DFT results

Within HSE06-D3(BJ)//r2SCAN+rVV10 with a ωB97M-V cluster correction, the etch step (*N)2(*NH)Zr(NH2) + HF(g) + H2O(g) → (*N)2(*NH)ZrF + H2O(g) + NH3(g) (HF replacing NH2, with H2O as the proton's relay; Zr in place of the reacting Si atom; the site also has a dative bond to *NH) on β-Si3N4(0001) with 6.0 NH2 and 6.0 NH per nm² (1.50 nm² cell) (remark: r2SCAN+rVV10 missed its lab check on barriers; a barrierless path may exist; a higher saddle may lie on the way; the saddle covers only a later part of the step; the saddle covers only part of the step; the saddle may be that of another motion) is found to have a ΔE‡_rev (adsorbed products → TS) of 0.17 eV.

Within RPBE, a regular Si-O bond near the interface of amorphous SiO2 on β-Ga2O3(-201) (1.7 Å into the amorphous SiO2 from interface 1, total charge 0, reaction: Si-O + H2 → Si-H + H-O) (remark: one path at one site in one model; the bonds that change differ from those named; an end point may not be fully relaxed; more than one step, with one saddle converged; not checked against measurements) is found to have a reverse activation energy of 1.45 eV.